r2SCAN meta-GGA run on tetragonal RhPtAu₂ (P4mm, No. 99) finished: electronic DOS at the Fermi energy = 0.62 per eV per atom
r2SCAN+rVV10 run on Y6GeTe5 (C2/m) finished: ρ × λ (worst axis) = 25.5 ×10⁻¹⁶ Ω m²
r2SCAN meta-GGA run on HfZn2Ge (P4/mmm) finished: bare Drude plasma energy = 6.59 eV, minimum principal-axis bare plasma energy ħω_p,min = 6.16 eV, position of the lowest plasmon resonance = 16.35 eV, absorptance averaged over the solar spectrum in the opaque limit = 39 %, fraction of daylight transmitted by a 10-nm-thick film = 18 %, width of the energy range where the principal components of Re ε differ in sign = 0.00 eV
r2SCAN meta-GGA run on cubic YPtCuIn (F4̄3m, No. 216) finished: shortest Pt–In distance = 2.90 Å, shortest Y–Cu distance = 2.90 Å, shortest Y–Pt distance = 2.90 Å